Computed values

| Crystal | Symmetry | Method | Remark | Mixing energy relative to ScAl and NiAl in the Pm-3m structure [meV atom⁻¹] |
|---|---|---|---|---|
| tetragonal ScNiAl2 | No. 123 | vdW-DF-C09 | doubtful: it includes the strain energy of another functional's geometry | 124.6 |